[LAK on r2SCAN geometries] amorphous In-Ga-Zn oxide (In:Ga:Zn = 1:3:6), O atom (bonded to 4 Zn; 3.51 Å from the defect) at an O vacancy holding one H (charge -1; as H on metal; the missing O was bonded to 1 Ga and 3 Zn; nearest metals Zn at 1.5 Å, Ga at 1.7 Å, Zn at 2.0 Å, Zn at 2.3 Å and Ga at 3.5 Å) (remark: such values missed their lab check; a learned potential made the glass; metals trap two of the electrons, and in HSE06 such forms are almost never as stable as charge +1): ¹⁷O NMR quadrupolar coupling parameter C_Q = 1.92 MHz
[r2SCAN with semicore states] amorphous In-Zn oxide (In:Zn = 5:1), O atom (bonded to 3 In and 1 Zn at 2.12 to 2.35 Å), defect-free, quenched sample 3 (remark: such values missed their lab check; a learned potential made the glass): ¹⁷O NMR quadrupolar coupling parameter C_Q = 2.91 MHz
[HSE06 on r2SCAN geometries] amorphous indium-gallium oxide (1:5 In:Ga), O atom (bonded to 3 Ga; 2.64 Å from the defect) at an O vacancy holding one H (charge -1; as H on metal; the missing O was bonded to 3 Ga; nearest metals Ga at 1.4 Å, Ga at 1.9 Å, Ga at 2.0 Å, Ga at 3.2 Å and Ga at 3.5 Å) (remark: such values missed their lab check; a learned potential made the glass; metals trap two of the electrons, and in HSE06 such forms are almost never as stable as charge +1): ¹⁷O NMR quadrupolar coupling parameter C_Q = 5.39 MHz
[HSE06 on r2SCAN geometries] amorphous indium-gallium oxide (1:1 In:Ga), O atom (bonded to 3 Ga; 3.35 Å from the defect) at an O vacancy (charge +2; the missing O was bonded to 4 In; nearest metals In at 2.1 Å, In at 2.2 Å, In at 2.2 Å, In at 2.2 Å and Ga at 3.4 Å) (remark: such values missed their lab check; a learned potential made the glass): ¹⁷O NMR quadrupolar coupling parameter C_Q = 5.49 MHz
[HSE06 on r2SCAN geometries] In-Ga-Zn oxide (amorphous, 2:1:2 metal atomic ratio), O atom (bonded to 2 In and 1 Zn; 3.63 Å from the defect) at interstitial H (charge +1; as a hydroxyl; nearest metals Zn at 2.4 Å, Zn at 2.5 Å, Zn at 2.5 Å, In at 2.6 Å and In at 3.0 Å) (remark: such values missed their lab check; a learned potential made the glass; includes a lasting rearrangement of the glass): ¹⁷O NMR quadrupolar coupling parameter C_Q = 5.49 MHz
[r2SCAN with semicore states] amorphous indium-zinc oxide (2:1 In:Zn), O atom (bonded to 2 In and 1 Zn at 1.87 to 2.09 Å), quenched, defect-free, sample ID 6 (remark: such values missed their lab check; a learned potential made the glass; the sign means little, as η is near 1): ¹⁷O NMR quadrupolar coupling parameter C_Q = -3.98 MHz
[HSE06 on r2SCAN geometries] In-Ga-Zn oxide (amorphous, 3:1:1 metal atomic ratio), O atom (bonded to 2 In and 2 Zn; 2.84 Å from the defect) at an O vacancy holding one H (charge +1; as H on metal; the missing O was bonded to 2 In and 2 Zn; nearest metals Zn at 1.7 Å, Zn at 1.8 Å, In at 2.5 Å, In at 2.7 Å and Zn at 3.6 Å) (remark: such values missed their lab check; a learned potential made the glass): ¹⁷O NMR quadrupolar coupling parameter C_Q = 3.22 MHz
[HSE06 on r2SCAN geometries] In-Ga-Zn oxide (amorphous, 2:3:1 metal atomic ratio), O atom (bonded to 3 In and 1 Zn; 2.71 Å from the defect) at an O vacancy with one H 3.4 Å away (charge -1; as H on metal; the missing O was bonded to 2 In, 1 Ga and 1 Zn; the metals nearest to the vacant site are In at 1.5 Å, In at 1.8 Å, In at 2.6 Å, In at 2.8 Å and Ga at 3.4 Å) (remark: such values missed their lab check; a learned potential made the glass; metals trap two of the electrons, and in HSE06 such forms are almost never as stable as charge +1): ¹⁷O NMR quadrupolar coupling parameter C_Q = -2.49 MHz
[DFT (r2SCAN)] amorphous gallium-zinc oxide (1:1 Ga:Zn), O atom (bonded to 1 Ga and 3 Zn; 3.89 Å from the defect) at an O vacancy (charge +2; the missing O was bonded to 2 Ga and 1 Zn; nearest metals Ga at 2.0 Å, Ga at 2.1 Å, Zn at 2.5 Å, Ga at 3.3 Å and Ga at 3.4 Å) (remark: such values missed their lab check; a learned potential made the glass; the sign means little, as η is near 1): ¹⁷O NMR quadrupolar coupling parameter C_Q = -2.80 MHz, η (EFG) = 1
[DFT (r2SCAN)] In-Ga-Zn oxide (amorphous, 2:1:3 metal atomic ratio), O atom (bonded to 2 In, 1 Ga and 1 Zn; to 2 In, 1 Ga and 2 Zn without the defect; 2.90 Å from the defect) at an O vacancy (charge 0; the missing O was bonded to 3 In and 1 Zn; nearest metals Zn at 1.9 Å, In at 1.9 Å, In at 2.1 Å, In at 2.3 Å and Ga at 3.3 Å) (remark: such values missed their lab check; a learned potential made the glass): ¹⁷O NMR quadrupolar coupling parameter C_Q = -2.23 MHz, η (EFG) = 0.44
[HSE06 on r2SCAN geometries] amorphous In-Ga oxide (In:Ga = 3:1), O atom (bonded to 2 In and 1 Ga; 3.52 Å from the defect) at interstitial H (charge -1; as H on metal; nearest metals Ga at 1.6 Å, In at 2.4 Å, In at 3.1 Å, In at 3.3 Å and Ga at 3.6 Å) (remark: such values missed their lab check; a learned potential made the glass; usually not the lowest form at this charge; includes a lasting rearrangement of the glass; the sign means little, as η is near 1): ¹⁷O NMR quadrupolar coupling parameter C_Q = -4.57 MHz
[r2SCAN with semicore states] amorphous In-Ga oxide (In:Ga = 1:2), O atom (bonded to 3 In at 2.05 to 2.09 Å), defect-free, quenched sample 4 (remark: such values missed their lab check; a learned potential made the glass): ¹⁷O NMR quadrupolar coupling parameter C_Q = 4.26 MHz
[HSE06 on r2SCAN geometries] amorphous Ga-Zn oxide (Ga:Zn = 5:1), O atom (bonded to 2 Ga and 1 Zn; 3.36 Å from the defect) at interstitial H (charge -1; as a hydroxyl; nearest metals Ga at 2.5 Å, Zn at 2.5 Å, Ga at 2.6 Å, Ga at 2.7 Å and Ga at 2.9 Å) (remark: such values missed their lab check; a learned potential made the glass; metals trap two of the electrons): ¹⁷O NMR quadrupolar coupling parameter C_Q = 4.71 MHz
[HSE06 on r2SCAN geometries] amorphous InGaZnO4 of low density (5.24 g/cm³), O atom (bonded to 1 In, 1 Ga and 1 Zn; 3.48 Å from the defect) at an O vacancy with one H 3.7 Å away (charge -1; as H on metal; the missing O was bonded to 1 In and 2 Zn; the metals nearest to the vacant site are In at 1.7 Å, Zn at 1.8 Å, Zn at 1.9 Å, Zn at 2.5 Å and Zn at 3.2 Å) (remark: such values missed their lab check; a learned potential made the glass; metals trap two of the electrons, and in HSE06 such forms are almost never as stable as charge +1): ¹⁷O NMR quadrupolar coupling parameter C_Q = 5.70 MHz
[LAK on r2SCAN geometries] amorphous In-Ga-Zn oxide (In:Ga:Zn = 1:4:1), O atom (bonded to 1 Ga and 2 Zn; 3.31 Å from the defect) at an O vacancy (charge 0; the missing O was bonded to 3 Ga and 1 Zn; nearest metals Ga at 1.4 Å, Ga at 1.8 Å, Ga at 2.4 Å, Zn at 2.5 Å and Ga at 3.7 Å) (remark: such values missed their lab check; a learned potential made the glass): ¹⁷O NMR quadrupolar coupling parameter C_Q = 4.42 MHz
[LAK on r2SCAN geometries] In-Ga-Zn oxide (amorphous, 3:2:1 metal atomic ratio), O atom (bonded to 2 In and 1 Ga; 2.63 Å from the defect) at an O vacancy with two H 2.1 and 4.1 Å away (charge +2; as one H on metal and a hydroxyl; the missing O was bonded to 1 In and 2 Ga; the metals nearest to the vacant site are Ga at 2.4 Å, In at 2.5 Å, Ga at 2.6 Å, In at 3.2 Å and In at 3.3 Å) (remark: such values missed their lab check; a learned potential made the glass): ¹⁷O NMR quadrupolar coupling parameter C_Q = 4.93 MHz
[HSE06 on r2SCAN geometries] amorphous In-Zn oxide (In:Zn = 1:2), O atom (bonded to 2 In and 2 Zn; 3.46 Å from the defect) at an O vacancy holding one H (charge +1; as H on metal; the missing O was bonded to 2 In and 1 Zn; nearest metals Zn at 1.8 Å, In at 2.0 Å, In at 2.3 Å, In at 3.2 Å and Zn at 3.5 Å) (remark: such values missed their lab check; a learned potential made the glass): ¹⁷O NMR quadrupolar coupling parameter C_Q = 1.80 MHz
[LAK on r2SCAN geometries] amorphous gallium-zinc oxide (1:2 Ga:Zn), O atom (bonded to 1 Ga and 2 Zn; 3.73 Å from the defect) at an O vacancy (charge +2; the missing O was bonded to 1 Ga and 2 Zn; nearest metals Ga at 1.9 Å, Zn at 2.6 Å, Zn at 3.0 Å, Ga at 3.0 Å and Zn at 3.6 Å) (remark: such values missed their lab check; a learned potential made the glass): ¹⁷O NMR quadrupolar coupling parameter C_Q = 4.80 MHz
[DFT (r2SCAN)] In-Ga-Zn oxide (amorphous, 4:1:1 metal atomic ratio), O atom (bonded to 4 In; to 3 In without the defect; 3.70 Å from the defect) at an O vacancy (charge +2; the missing O was bonded to 2 In and 1 Zn; nearest metals Zn at 1.9 Å, In at 1.9 Å, In at 2.3 Å, In at 3.1 Å and In at 3.2 Å) (remark: such values missed their lab check; a learned potential made the glass): ¹⁷O NMR quadrupolar coupling parameter C_Q = 2.19 MHz, η (EFG) = 0.66
[LAK on r2SCAN geometries] amorphous In-Zn oxide (In:Zn = 1:1), O atom (bonded to 3 In and 1 Zn; 3.43 Å from the defect) at interstitial H (charge +1; as a hydroxyl; nearest metals In at 2.4 Å, Zn at 2.4 Å, In at 2.7 Å, Zn at 2.7 Å and In at 2.7 Å) (remark: such values missed their lab check; a learned potential made the glass; the sign means little, as η is near 1): ¹⁷O NMR quadrupolar coupling parameter C_Q = -1.44 MHz
[LAK on r2SCAN geometries] amorphous In-Ga-Zn oxide (In:Ga:Zn = 5:1:6), O atom (bonded to 2 In and 2 Zn; 2.63 Å from the defect) at interstitial H (charge -1; as H on metal; nearest metals Zn at 1.7 Å, In at 1.9 Å, Zn at 2.2 Å, Zn at 3.3 Å and Zn at 3.3 Å) (remark: such values missed their lab check; a learned potential made the glass; usually not the lowest form at this charge): ¹⁷O NMR quadrupolar coupling parameter C_Q = 1.85 MHz
[LAK on r2SCAN geometries] amorphous indium-gallium oxide (2:1 In:Ga), O atom (bonded to 3 In at 2.05 to 2.11 Å), quenched, defect-free, sample ID 3 (remark: such values missed their lab check; a learned potential made the glass): ¹⁷O NMR quadrupolar coupling parameter C_Q = 4.46 MHz
[LAK on r2SCAN geometries] amorphous In₂O₃ (a-In₂O₃), O atom (bonded to 4 In; 3.28 Å from the defect) at interstitial H (charge +1; as a hydroxyl; nearest metals In at 2.6 Å, In at 2.7 Å, In at 3.1 Å, In at 3.3 Å and In at 3.4 Å) (remark: such values missed their lab check; a learned potential made the glass; includes a lasting rearrangement of the glass): ¹⁷O NMR quadrupolar coupling parameter C_Q = -1.67 MHz
[r2SCAN with semicore states] amorphous gallium-zinc oxide (2:1 Ga:Zn), O atom (bonded to 2 Ga and 1 Zn at 1.86 to 1.94 Å), quenched, defect-free, sample ID 5 (remark: such values missed their lab check; a learned potential made the glass): ¹⁷O NMR quadrupolar coupling parameter C_Q = 5.98 MHz